Simulation summary

transition-state theory on PBEsol with r2SCAN+rVV10's prefactor run on single Mo adatom at an Zn-substituted close-packed step of Mo(110), with every second edge atom replaced by Zn (remark: the same calculation in r2SCAN+rVV10 missed its lab check on barriers; the adatom is metastable, as it's lower once it enters or rearranges the surface; the added element's arrangement is assumed) finished: per-path rate constant for interlayer hopping down the step at 25 °C = 3.6e-27 s⁻¹, per-path rate constant for interlayer hopping down the step at 100 °C = 2.8e-19 s⁻¹, per-path rate constant for interlayer hopping down the step at 250 °C = 2.8e-10 s⁻¹, per-path rate constant for interlayer hopping down the step at 400 °C = 2.7e-05 s⁻¹
rev-vdW-DF2 on r2SCAN+rVV10 geometries run on one Hf atom on free-standing pristine monolayer 1T-TiS2 (remark: the same calculation in r2SCAN+rVV10 missed its lab check; a lower state that displaces an atom of the sheet isn't counted) finished: Eb at the lowest-energy site, relative to the free atom (positive = bound) = 6.78 eV
HSE06 on r2SCAN geometries run on amorphous In-Ga-O with In:Ga = 1:2, Ga atom (bonded to 4 O at 1.81 to 1.87 Å), quenched, defect-free, sample ID 2 (remark: such values missed their lab check; a learned potential made the glass) finished: ⁷¹Ga quadrupolar coupling constant C_Q = 16.8 MHz
r2SCAN meta-GGA run on amorphous InGaZnO4, O atom (bonded to 1 In, 1 Ga and 1 Zn; 3.30 Å from the defect) at interstitial H (charge -1; as a hydroxyl; nearest metals Ga at 2.4 Å, Zn at 2.6 Å, In at 2.8 Å, Ga at 3.1 Å and Zn at 3.3 Å) (remark: such values missed their lab check; a learned potential made the glass; metals trap two of the electrons, and in HSE06 such forms are almost never as stable as charge +1; includes a lasting rearrangement of the glass) finished: ¹⁷O quadrupole coupling C_Q (eQV_zz/h) = -4.61 MHz, EFG tensor asymmetry = 0.71
RPBE//rev-vdW-DF2 run on CH3CH2CH3(ads) → CH3CH2CH2(ads) + H(ads) on Si-terminated TaSi2(10-12) (remark: the reactant is unbound in this method, so this means little) finished: activation barrier relative to the adsorbed reactant = 1.54 eV
r2SCAN+rVV10//rev-vdW-DF2 run on reaction Ru(acac)3(g) + [Al(N(CH3)2)3]2(g) → Ru(s) + 2 Al(N(CH3)2)2(acac)(g) + Hacac(g) + 2 CH3NCH2(g) + 1/2 H2(g), Hacac: acetylacetone (enol), acac: acetylacetonate (remark: this method missed its lab check, putting depositions too far uphill) finished: reaction energy (electronic) = 0.54 eV, Gibbs free energy change at 200 °C for gaseous reactants and products each at 1 bar = -2.82 eV, Gibbs free energy change at 300 °C for gaseous reactants and products each at 1 bar = -3.43 eV, Gibbs free energy change at 400 °C for gaseous reactants and products each at 1 bar = -4.05 eV
TASK on r2SCAN geometries run on bulk Si (Fd-3m) containing N_Si defects at a site fraction of 1.56% (7.7×10²⁰ cm⁻³), periodic dopant array, charge state q = 0, cell fixed to the undoped r2SCAN lattice, local symmetry 3m, no SOC (remark: not checked against measurements) finished: calculated undoped host band gap = 1.024 eV
r2SCAN+rVV10//PBE0-D3(BJ) run on the gas-phase reaction Al(Me-amd)(C2H5)2 → Al(C2H5)2 + Me-amd, Me-amd: N,N'-dimethylacetamidinate (remark: not checked against measurements) finished: molar enthalpy of reaction at 298 K = 478.6 kJ mol⁻¹
CCSD(T)//ωB97X-D3(BJ) run on the gas-phase dissociative electron attachment e⁻ + MoOCl4 → MoCl4⁻ + O (remark: not checked against measurements; a large triples correction) finished: 0 K thermochemical threshold energy = 2.00 eV
LAK run on AlIr5Mg2B2 [P4/mbm, No. 127], crystal structure from r2SCAN finished: ρλ along the a axis at constant λ = 22.2 ×10⁻¹⁶ Ω m², c-axis ρ₀λ figure of merit in the constant-mean-free-path approximation = 9.65 ×10⁻¹⁶ Ω m², ρ0λ from the directionally averaged conductivity in the constant-mean-free-path approximation = 15.5 ×10⁻¹⁶ Ω m²
transition-state theory on optB88-vdW//r2SCAN+rVV10 run on non-crystalline Al2O3 with 7.2 surface OH groups per square nanometer, reaction O-H* + MoCl5 → O-MoCl4* + HCl at a full inhibitor layer of HCOOH (bound by HCOOH + OH* → CHO2* + H2O; 4.5 per nm²), less one molecule per cell,, 1.11 nm² periodic slab, gas held at 10 Pa (remark: not checked against measurements; one patch of a glass that a learned potential made; the slab has a lower form; with estimated vibrations) finished: base-10 logarithm of the per-site net rate in s⁻¹ at 250 °C, assuming no competing reactions = -6.6, base-10 logarithm of the per-site net rate in s⁻¹ at 400 °C, assuming no competing reactions = -3.9, base-10 logarithm of the per-site net rate in s⁻¹ at 550 °C, assuming no competing reactions = -3.2
DFT-LDA run on zirconium-doped wurtzite Al0.75Sc0.25N (6.25% of the cation sites) with 2.08% compensating cation vacancies, (0001) film, equibiaxial strain +1%, one SQS realization, cell contents Al32Sc12Zr3N48 (remark: the same calculation in r2SCAN+rVV10 missed its lab check) finished: k_t² = 30.5 %
HSE06 hybrid DFT run on α-quartz silica [P3_221, No. 154], vacancy-Hf pair (V(O)–Hf(Si)), charge +1, spin 1/2, about C1 symmetry, nucleus: O with 2 Si at 1.58 to 1.64 Å, 1.58 Å from the atom with the most spin (remark: this charge is never the stable one) finished: p-orbital spin population in the atom's PAW sphere = 0.054 electrons
PBE0-D3(BJ)/SMD//B3LYP-D4 run on H2O + SiH2(OH)(SiH2OH) → SiH2(OH)2 + SiH3(OH) (in water), solutes in molecular (undissociated) form, 1 M in pure water, implicit solvation only (remark: checked against only a few measurements) finished: ΔrG(25 °C) = -107.6 kJ mol⁻¹
ωB97M-V//ωB97X-D3(BJ) run on electron-induced ion-pair dissociation of gaseous ZrCl4(PH3) into PH3⁺ and ZrCl4⁻ (remark: not checked against measurements) finished: 0 K thermochemical threshold energy = 8.53 eV
collision theory for hard spheres 5 Å across run on gas-phase reaction Ru(C6H6) + Si(OH)3(Si(OH)3) → Ru(Si(OH)3)2(C6H6), second reactant: a molecular model of an oxygen vacancy, which is an Si-Si bond; surface modeled: silica (remark: not checked against measurements; no saddle was found, and the real rate may be far lower; needs a change of spin, so may be far slower) finished: log10 of the upper limit to the high-pressure rate constant (cm³ molecule⁻¹ s⁻¹) for the triplet pathway at 100 °C = -9.6, log10 of the upper limit to the high-pressure rate constant (cm³ molecule⁻¹ s⁻¹) for the triplet pathway at 200 °C = -9.6, log10 of the upper limit to the high-pressure rate constant (cm³ molecule⁻¹ s⁻¹) for the triplet pathway at 300 °C = -9.5, log10 of the upper limit to the high-pressure rate constant (cm³ molecule⁻¹ s⁻¹) for the triplet pathway at 400 °C = -9.5
rev-vdW-DF2 run on substitutional Si at a site 4.4 Å below the W(110) surface (remark: this method missed its lab check on pure metals) finished: E_f(Si_W) with respect to solid Si and W = 0.50 eV
ωB97M-V//ωB97X-D3(BJ) run on the gas-phase dissociative electron attachment e⁻ + GeMe(OH)3 → Ge(OH)3 + CH3⁻ (remark: not checked against measurements) finished: 0 K thermochemical threshold energy = 3.42 eV
rev-vdW-DF2 run on the reaction AlH3I* → AlH3* + I* on Cu(111) (remark: this method missed its lab check; a bond is so stretched that an adsorbate may be little more than its pieces) finished: activation barrier relative to the adsorbed reactant = 0.13 eV
r2SCAN meta-GGA run on aluminum nitride (AlN) [P6_3mc, No. 186], hexagonal wurtzite, shear plane (10-11), shear direction [-12-10], cell otherwise free to deform finished: ε⊥ (normal to the slip plane) at shear strain γ = 21% = 0.9 %, ε⊥ (normal to the slip plane) at shear strain γ = 24.5% = 1.2 %, ε⊥ (normal to the slip plane) at shear strain γ = 26.2% = 1.4 %, ε⊥ (normal to the slip plane) at shear strain γ = 28% = 1.6 %
r2SCAN meta-GGA run on amorphous indium gallium zinc oxide (In:Ga:Zn = 1:3:2 in atomic ratio) with interstitial oxygen, site of a peroxide dumbbell at defect charge 0, one O lying 1.87 Å from Ga and 2.06 and 2.44 Å from two Zn, its partner 1.94 and 1.99 Å from two Zn (remark: a learned potential made the glass; not checked against measurements, and a related check on crystals missed; a single hole may be bound too weakly; one site in one model) finished: Ec − ε(-1/0) = 0.65 eV, Ec − ε(-2/-1) = 1.16 eV, acceptor ionization energy (-1/0) = 1.06 eV, ε(-2/-1) − Ev = 0.54 eV
r2SCAN meta-GGA run on an O vacancy holding one H in amorphous In-Zn oxide (In:Zn = 5:1), charge -1, with H bonded to In at 1.84 Å, In at 2.18 Å, and 2.62 Å from the nearest O (remark: a learned potential made the glass; this method's wavenumbers just missed their lab check) finished: highest hydrogen mode frequency, harmonic = 1438 cm⁻¹, Bader charge on H = -0.49 e
r2SCAN meta-GGA run on 4H-silicon carbide [P6_3mc, No. 186], N interstitial (N(i)), polytype 4H, defect charge +1, C position with 4-fold Si coordination at 1.88-1.90 Å (remark: such values missed their lab check; the frozen core may make Si's shifts 10 to 20% too large) finished: initial-state Si 2p core-level shift ΔEB with respect to the perfect crystal for the atom at 1.7 Å from the defect centre = 0.66 eV, initial-state Si 2p core-level shift ΔEB with respect to the perfect crystal for the atom at 1.8 Å from the defect centre = 0.86 eV, initial-state Si 2p BE shift vs. the perfect crystal (avg. of 2 atoms, 2.6 Å from defect center) = 0.29 eV, initial-state Si 2p BE shift vs. the perfect crystal (avg. of 2 atoms, 3.0 Å from defect center) = 0.34 eV
HSE06 hybrid DFT run on one added water molecule (whole or as two hydroxyls) in amorphous In-Ga oxide (In:Ga = 3:1), at a site beside a void where it rests at charge 0 as two hydroxyls, with O bonded to In at 2.17 Å, In at 2.21 Å, In at 2.23 Å, and O bonded to Ga at 1.86 Å, Ga at 2.17 Å (remark: a learned potential made the glass; not checked against measurements, and a related check on crystals missed; one site in one model) finished: relative energy of the two-OH form (intact molecule taken as zero) = -0.17 eV
RPBE//rev-vdW-DF2 run on the reaction Ti(NH)Cl2* → TiNCl2* + H* on N/Ti-terminated TiN(100) (remark: this method puts whole depositions too far uphill) finished: reaction energy E_rxn, non-interacting separate adsorbates = 0.68 eV
HSE06 hybrid DFT run on diamond cubic Si [Fd-3m], interstitial Ta, charge 0, spin 1/2, about C3v symmetry, nucleus: Si with 4 Si at 2.32 to 2.35 Å, 4.84 Å from the atom with the most spin (remark: sensitive to the k-mesh) finished: integrated spin magnetization in the atom's Voronoi volume = 0.030 electrons, integrated s spin density inside the atomic PAW sphere = 0.006 electrons, p-orbital spin population in the atom's PAW sphere = 0.013 electrons
rev-vdW-DF2//r2SCAN+rVV10 run on B2H6 adsorbed on amorphous Si3N4 with 4.3 NH2 and 4.3 NH per nm², coverage 0.86 per nm², reacted: 1 of its B on 1 N, rearranged, and in the adsorbate 1 B-H bond opened (remark: not checked against measurements; one small patch, and a learned potential made the glass; the surface is metastable, as it has a lower form; other products may be lower) finished: reactive adsorption energy relative to the gas-phase molecule (negative = exothermic) = -0.97 eV
harmonic transition-state theory on RPBE//rev-vdW-DF2 run on surface reaction CH2OH(a) → CH2(a) + OH(a) over Ni-terminated Ni2Si(100) (δ phase, axes b < a < c) finished: log10 k_fwd (s⁻¹) at 200 °C = 7.8, log10 k_fwd (s⁻¹) at 300 °C = 8.8, log10 k_fwd (s⁻¹) at 400 °C = 9.5, log10 of the site-normalized backward rate constant in s⁻¹ at unit coverages, 300 °C = 2.3
HSE06 on r2SCAN+rVV10 geometries run on TiO2 (anatase, 16 f.u.) with 2 of the Ti sites occupied by Sc and 1 of the O sites vacant, lowest in energy of the arrangements tried, cell shape and volume relaxed (remark: the same calculation in r2SCAN+rVV10 missed its lab check; the rutile cell can't hold a distortion that may lower it; these methods wrongly put other TiO2 phases below rutile) finished: ΔE_tot w.r.t. the rutile-type phase = -72.7 meV per formula unit
harmonic transition-state theory on rev-vdW-DF2 run on dissociation of adsorbed SiCl2OH into adsorbed SiCl2 and OH on the Si-terminated (112) surface of tetragonal MoSi2 (remark: this method missed its lab check on barriers) finished: log10 k_fwd (s⁻¹) at 200 °C = 12.2, log10 k_fwd (s⁻¹) at 300 °C = 12.3, log10 k_fwd (s⁻¹) at 400 °C = 12.4, log10 of the site-normalized backward rate constant in s⁻¹ at unit coverages, 300 °C = 10.6
r2SCAN+rVV10 run on free-standing (-111) slab of monoclinic (P21/c) Hf0.5Zr0.5O2 with 3 cation layers, Hf and Zr ordered on alternating planes, unpassivated (remark: not checked against measurements) finished: surface stress f along the 6.73 Å cell axis (f > 0 for tension) = 3.77 N/m, transverse surface stress (90° to the 6.73 Å cell axis, tensile > 0) = 2.26 N/m, abs. shear surface stress (along the 6.73 Å cell axis) = 0.11 N/m
RPBE on r2SCAN geometries run on Ge on Ta's site in amorphous TaN, mean over sites (remark: not checked against measurements; a learned potential made the glass; the glass settled further at some sites) finished: substitution energy with bulk Ge and bulk Ta as reference states = 2.58 eV